DFT results

| crystal | symmetry | system | method | remark | result |
|---|---|---|---|---|---|
| tetragonal Y5NiS4 | I4/m, tetragonal | - | r2SCAN | - | magnetization M 0.00 μ_B/atom |
| triclinic Y7TaSi8O28 | P1, triclinic | - | r2SCAN | - | ΔHf -3.37 eV/atom |
| AgAu5Ga | P4/mmm | (112) surface | r2SCAN | - | surface energy σ 0.83 J/m2 |
| hexagonal Hf3Se2(10-12) surface | P63/mmc, hexagonal | - | r2SCAN+D4 | - | vacuum work function 3.49 eV |
| Sc2Ni2In | Cmmm | - | r2SCAN | - | ΔHf -0.54 eV/atom |
| monoclinic Cd2TeI3 | P21/c, monoclinic | - | HSE06 | - | computed direct band gap 2.78 eV |
| monoclinic InSn16(BF4)7F28(201) surface | Cm, monoclinic | - | r2SCAN+rVV10 | perhaps lowered by a distortion | surface energy σ 0.26 J/m2 |
| hexagonal WCo7 | P-6m2, hexagonal | double counting: fixed, kelvin: 600 | r2SCAN+DMFT at 600 K with a fixed double counting, paramagnetic | - | DMFT gap in the paramagnetic phase 0.0 eV |
| hexagonal Ba3Rh(CN)3 | P63/m, hexagonal | - | HSE06 | - | computed electronic band gap 0.97 eV |
| tetragonal Tm4GeSe3 | I4/mmm, tetragonal | - | r2SCAN+rVV10 | - | volume 22.7 A^3/atom |
| tetragonal KLiS | P4/nmm, tetragonal | - | HSE06 | - | computed electronic band gap 4.25 eV |
| tetragonal Ta2Se(001) surface | P4/nmm, tetragonal | - | vdW-DF-cx | - | surface energy σ 0.28 J/m2 |
| trigonal InGeSe3 | P-31m, trigonal | - | r2SCAN | - | magnetization M 0.00 μ_B/atom |
| orthorhombic Ge2SiS6 | Ibam, orthorhombic | - | G0W0@r2SCAN | - | computed QP gap at the G0W0 level 3.28 eV |
| tetragonal CaScIn6 | P4/mmm, tetragonal | - | r2SCAN | - | ΔHf -0.40 eV/atom |
| Hf15WO32 | P1 | - | r2SCAN | - | bulk modulus 229 GPa |
| InGeS3 | P-31m | - | r2SCAN+rVV10 | - | crystallographic density Dx 4.19 g/cm3; ΔE vs. competing phases 6 meV atom⁻¹; cohesion energy 3.76 eV/atom |
| orthorhombic TiCu4 | Pnma, orthorhombic | - | r2SCAN | - | crystallographic density Dx 8.13 g/cm3; ΔE vs. competing phases -12 meV atom⁻¹; cohesion energy 4.14 eV/atom; DOS at the Fermi level 0.46 per eV per atom |
| tetragonal Zr6ZnGa | P4/mmm, tetragonal | - | r2SCAN | - | crystallographic density Dx 6.91 g/cm3; ΔE vs. competing phases 35 meV atom⁻¹; cohesion energy 5.05 eV/atom; DOS at the Fermi level 0.89 per eV per atom |
| orthorhombic Nb5Ga13(191) surface | Cmmm, orthorhombic | - | RPBE | - | adsorption energy of atomic hydrogen at the GGA-RPBE level -0.49 eV; adsorption energy of atomic nitrogen at the GGA-RPBE level -1.07 eV; ΔE_H* − ΔE_N* (RPBE) 0.588 eV |
| tetragonal ErAgTe2 | P-421m, tetragonal | - | r2SCAN+rVV10 | - | ΔHf -1.05 eV/atom |
| monoclinic Ni2Te4I | C2/m, monoclinic | - | HSE06 | - | computed electronic band gap 0.00 eV |
| rhombohedral Cu8Al7O13(BO3) | R3m, rhombohedral | no spin | B3LYP | - | volume 10.3 A^3/atom |
| orthorhombic Ca3Rh2Sb3 | Cmcm, orthorhombic | - | r2SCAN | - | ΔHf -0.95 eV/atom |
| orthorhombic TiSnO4(100) surface | Cmmm, orthorhombic | - | r2SCAN+rVV10 | - | surface energy σ 1.54 J/m2 |
| monoclinic Y2FeCrO6 | P21/c, monoclinic | - | r2SCANh | - | ΔHf -3.08 eV/atom |
| NaTl-type LiGa(110) surface | - | - | r2SCAN | - | adsorption energy of intact NH3 (r²SCAN) -0.72 eV |
| ScZr2Si2 | P4/mbm | (111) surface | r2SCAN+rVV10 | - | vacuum work function 4.09 eV |
| monoclinic Cu2NiSiO5 | C2/m, monoclinic | - | r2SCAN+U | - | volume 11.3 A^3/atom |
| tetragonal ThScRh8B8(001) surface | P-4m2, tetragonal | - | r2SCAN | - | adsorption energy of intact CH4 (r²SCAN) -0.23 eV |
| trigonal Pt3Zn2 | P-3m1, trigonal | - | r2SCAN | - | modulus of rigidity 42 GPa; E-modulus 116 GPa |
| orthorhombic Y3Ni3Cu | Cmcm, orthorhombic | - | r2SCAN | - | modulus of rigidity 23 GPa; E-modulus 63 GPa |